{"compound": "GeCSi6", "space_group": "Cm", "system": "(010) slab, 7.3 Å thin film", "method": "r²SCAN", "remark": "doubtful: the gap is so narrow that the bands may be crossed or inverted", "theoretical bandgap [eV]": 0.06}
{"compound": "vanadium(IV) selenide", "space_group": "P-3m1", "system": "atomically thin sheet, 2 monolayers", "method": "r2SCAN+D3(BJ)", "near-Fermi-level density of states (DOS, window half-width ≈ 0.2 eV) [states/eV per atom]": 0.783}
{"compound": "Li2TaNbO6", "space_group": "R-3", "system": "(11-20) slab, 7.7 Å thin film", "method": "HSE06@PBE", "theoretical bandgap [eV]": 4.71}
{"compound": "TaW", "space_group": "Cmme", "system": "(010) slab, 11.5 Å thin film", "method": "LDA", "near-Fermi-level density of states (DOS, window half-width ≈ 0.2 eV) [states/eV per atom]": 0.809}
{"compound": "CsCl-type thallium monoiodide", "space_group": "Pm-3m", "system": "neutral I vacancy (V_I), cell size N_atoms = 32", "method": "GGA-PBEsol", "remark": "doubtful", "total spin moment per cell [μB]": 0.263, "max. atomic spin moment ms [μB]": 0.005}
{"compound": "lead zirconate titanate 50/50", "space_group": "Amm2", "system": "(010) slab, 4.0 Å thin film", "method": "GGA-PBEsol", "average nearest-neighbor distance [angstrom]": 1.979, "film thickness (nucleus to nucleus) [angstrom]": 3.622, "shortest nearest-neighbor distance [angstrom]": 1.773}
{"compound": "CoNiCu", "space_group": "P3m1", "system": "(11-20) surface, 4.9 Å film", "method": "RPBE", "net spin moment [Bohr magnetons per atom]": 0.82}
{"compound": "magnesium ditantalate", "space_group": "P4_2/mnm", "system": "(001) slab, 18.4 Å thin film", "method": "LDA", "electron affinity [eV]": 5.21}
{"compound": "SnSSe", "system": "sheet", "method": "GGA-PBEsol", "remark": "doubtful", "ionisation energy [eV]": 6.34}
{"compound": "Y2Lu2S3O3", "space_group": "C2", "method": "HSE06", "theoretical bandgap [eV]": 4.12}
{"compound": "W2S3Se", "space_group": "P-3m1", "system": "Sb atom occupying a Se lattice site (Sb_Se), 1 of 6 replaced", "method": "HSEsol", "remark": "doubtful: the moment doesn't fit the electron count, so bands are partly filled on this k-mesh", "theoretical widest DOS gap near the Fermi level EF [eV]": 1.107, "theoretical electronic gap between occupied and empty levels [eV]": 0.000, "total spin moment per cell [μB]": 0.770, "max. atomic spin moment ms [μB]": 0.161}
{"compound": "BiSbTe3", "space_group": "R3m", "system": "sheet, 2 layers", "method": "HSE06", "theoretical minimum direct band gap [eV]": 0.731}
{"compound": "HfTiSi", "space_group": "Cmcm", "system": "(001) surface, 10.7 Å film", "method": "GGA-PBEsol", "average nearest-neighbor distance [angstrom]": 2.640, "film thickness (nucleus to nucleus) [angstrom]": 8.494, "shortest nearest-neighbor distance [angstrom]": 2.585}
{"compound": "Si3C2Ge", "space_group": "Imm2", "method": "PET-OMAD-S (machine-learned potential)", "ΔHf [eV per atom]": 0.07}
{"compound": "MoFeAl", "space_group": "I4mm", "method": "MACE-MPA-0 (machine-learned potential)", "remark": "without LO-TO splitting", "highest optical phonon frequency at Γ [cm-1]": 279}
{"compound": "HfTiN2Cl2", "space_group": "Pmm2", "method": "rev-vdW-DF2", "remark": "doubtful: it includes the strain energy of another functional's geometry", "ΔHf [eV per atom]": -1.89}
{"compound": "YAgF4", "space_group": "R-3m", "system": "(11-20) slab, 6.0 Å thin film", "method": "LDA", "theoretical minimum direct band gap [eV]": 2.491}
{"compound": "ZnCd3Te4", "space_group": "P-43m", "method": "SevenNet-0 (machine-learned potential)", "V/N [Å3/atom]": 34.6}
{"compound": "Zn2Ga3AlO8", "space_group": "R-3m", "system": "neutral Zn vacancy (V_Zn), cell size N_atoms = 28", "method": "PBEsol+D3(BJ)", "total spin moment per cell [μB]": 2, "max. atomic spin moment ms [μB]": 0.484}
{"compound": "MgZnSiO4", "space_group": "Imma", "system": "neutral Si vacancy (V_Si), pure-element reservoirs, 28-atom supercell", "method": "PBE+D3", "remark": "doubtful: it includes the strain energy of another functional's geometry", "E_f [eV]": 14.09}
{"compound": "Ta3Al2SiC5", "space_group": "P1", "method": "GGA-PBEsol", "remark": "doubtful: the cell and its end members may not have kept one structure", "energy relative to the composition-weighted average of Ta3Si3C5 and Ta3Al3C5 in their Cm forms [meV/atom]": 54.00}
{"compound": "Be2ZnCdO4", "space_group": "Pm", "method": "GGA-PBEsol", "electron effective mass m* [m_e]": 0.31}
{"compound": "GaAl2AsSb2", "space_group": "P3m1", "system": "(11-20) surface, 4.3 Å film", "method": "GGA-PBE", "theoretical bandgap [eV]": 1.50}
{"compound": "RuNi2AgAl4", "space_group": "P4/mmm", "method": "optB88-vdW", "near-Fermi-level density of states (DOS, window half-width ≈ 0.4 eV) [states/eV per atom]": 0.436}